Simulation summary

## aluminium nitride (AlN), S–Zn defect pair (S_N–Zn_Al), charge +1, spin 1/2, about Cs symmetry, nucleus: N with 3 Al at 1.91 Å and 1 Zn at 2.14 Å, with the most spin
r2SCAN on HSE06 geometries results
¹⁴N nuclear quadrupole coupling constant: 4.41 MHz
atomic spin population (Voronoi partitioning): 0.487 electrons